Computed values

DFT (PBEsol) run on K2TlAsCl6 in #146 finished: bulk modulus = 19 GPa
DFT (PBEsol) run on ScAgCd2 in #225 finished: bulk modulus = 97 GPa
DFT (PBEsol) run on InGa3P2Sb2 in C2 finished: bulk modulus = 62 GPa
DFT (PBEsol) run on NbAu5 in Cmmm finished: bulk modulus = 179 GPa
rev-vdW-DF2 run on HgSbAs in #156 finished: bulk modulus = 24 GPa
MACE-MPA-0 (machine-learned potential) run on NaAuSnSe2 in P2/c finished: bulk modulus = 17 GPa
PET-OMat-S (machine-learned potential) run on TaNbP2 in #25 finished: bulk modulus = 196 GPa
MACE-MPA-0 (machine-learned potential) run on HfNbAsP in P-6m2 finished: bulk modulus = 147 GPa